First-principles data

compound; space group; case; functional; ΔE_f [eV]
CsDySe2; R-3m; neutral missing Se atom, Se-rich conditions; r²SCAN; 4.93
Ti5Rh6Al; Immm; neutral missing Rh atom, Rh-rich conditions; LDA; 2.58
Cu2CoB2O6; P21/c; neutral missing O atom, O-rich conditions; r2SCAN+U; 3.46
MnNi2; I41/amd; neutral missing Ni atom, Ni-rich conditions; r²SCAN; 1.88